First-principles data

Crystal	Space group	Theory	Formation energy per atom [eV/atom]
FrRbHfF6	P63mc	DFT-r2SCAN	-3.67